Simulation summary

1. K3NpO4(OH)2·2H2O in #14: r²SCAN shear modulus 16.0 GPa, Young's modulus 41.5 GPa, Poisson ratio 0.30, density 3.71 g/cm³, hydrostatic bulk modulus 33.7 GPa, universal anisotropy index 0.29
2. AsLaSe in #62: r2SCAN+rVV10 states at the Fermi level 0.004 per eV per atom
3. Pm2PrTe6Tl3 in #12: r2SCAN+rVV10 shifted to the HSE06 gap (remark: 4f levels left out) calculated onset above band gap 1.27 eV, onset of direct absorption at 10 per μm 2.76 eV, direct absorption at 589 nm 0.092 per μm, efficiency of an ideal solar cell 0.5 μm thick by direct absorption 6.0 %
4. O7P2V2 in #12: r2SCAN+U shear modulus 67.4 GPa, Young's modulus 173 GPa, Poisson ratio 0.29, density 3.71 g/cm³, hydrostatic bulk modulus 133 GPa, universal anisotropy index 1.5
5. BaRbS4V in #11: r2SCAN+rVV10 electrons per atom (filled shells, S 3p) 4.8, band centre from the valence band top (filled shells, S 3p) -1.79 eV
6. Ag4GaZn7 in #164: r²SCAN shear modulus 16.9 GPa, Young's modulus 48.0 GPa, Poisson ratio 0.42, density 8.55 g/cm³, hydrostatic bulk modulus 94.7 GPa, universal anisotropy index 5.2
7. KBaScCl6 in P-31c: r2SCAN+rVV10 shifted to the HSE06 gap onset of direct absorption at 1 per μm 5.65 eV, calculated onset above band gap 0.04 eV, onset of direct absorption at 10 per μm 5.70 eV, direct absorption at 589 nm 0.00 per μm, efficiency of an ideal solar cell 0.5 μm thick by direct absorption 0.0 %
8. Ta3Mo8 in C2/m: r²SCAN elastic constant (C46) -27.3 GPa